Simulation summary

crystal  symmetry  system  theory  remark  result
orthorhombic SrCu₂O₃  Cmmm  Sr diffusion via vacancies, ion charge: 2, path: the easiest  HSE06 on a learned potential's paths  -  migration energy ΔE_m 2.65 eV
ZrO2  -  F migration by the interstitial mechanism, monoclinic, charge -1  RPA+ on r²SCAN's orbitals  The lowest form's or the saddle's largest moves, in the smaller cell and then in HSE06, add up to over 0.8 Å, so HSE06's value is less sure; this method missed its lab check  migration energy barrier E_m within the (1 0 0) plane 1.51 eV